Q: What does r²SCAN give for RuLiO$_{3}$ (space group R$\bar{3}$)?
A: The ΔH$_{f}$ is -1.45 eV atom⁻¹.

Q: What does r2SCAN+rVV10 give for V$_{2}$O$_{5}$H$_{2}$ (space group C2/m)?
A: The ΔH$_{f}$ is -2.09 eV atom⁻¹.

Q: What does r²SCAN give for Ti7N3 (space group R3m)?
A: The ΔH$_{f}$ is -1.25 eV atom⁻¹.

Task: estimate the r²SCAN result for Li3Sc3Pd2Sn3 (space group P3m1).
Answer: ΔH$_{f}$ -0.70 eV atom⁻¹

Task: estimate the PBE result for hexagonal Sn3Pd2NiNd3 (space group P-62m).
Answer: ΔH$_{f}$ -0.82 eV atom⁻¹

Q: What does r²SCAN give for CdHg$_{2}$AgNa$_{4}$ (space group P$\bar{4}$m2)?
A: The ΔH$_{f}$ is -0.14 eV atom⁻¹.

Task: estimate the r²SCAN result for Rh$_{7}$Hf$_{4}$Si$_{6}$ (space group Im$\bar{3}$m).
Answer: ΔH$_{f}$ -1.05 eV atom⁻¹

Q: What does r²SCAN give for DyLiS$_{2}$ (space group R$\bar{3}$m)?
A: The ΔH$_{f}$ is -2.10 eV atom⁻¹.